Calculations on monoclinic Ga2Au3Te4 (space group C2/c, No. 15) with r2SCAN+rVV10 yield a DOS at EF with SOC of 0.14 per eV per atom.